Within r2SCAN+rVV10, K7NbAs4 (Pmn21) is found to have a mean Bader basin volume (K) of 23.6 Å³, a mean Bader basin volume (Nb) of 18.0 Å³ and a mean Bader basin volume (As) of 49.2 Å³.
BiPd4Se (#74) was studied in r2SCAN meta-GGA, where its mean Bader basin volume (Pd) equals 17.0 Å³, its mean Bader basin volume (Bi) equals 21.3 Å³ and its mean Bader basin volume (Se) equals 17.8 Å³.
MgCoRhSn (F-43m) was studied in r2SCAN meta-GGA, where its mean Bader basin volume (Mg) equals 5.2 Å³, its mean Bader basin volume (Co) equals 15.3 Å³, its mean Bader basin volume (Rh) equals 21.6 Å³ and its mean Bader basin volume (Sn) equals 18.4 Å³.
Within r2SCAN meta-GGA, B3Mn8Sn2 (#59) is found to have a mean Bader basin volume (Mn) of 11.8 Å³, a mean Bader basin volume (Sn) of 22.4 Å³ and a mean Bader basin volume (B) of 9.4 Å³.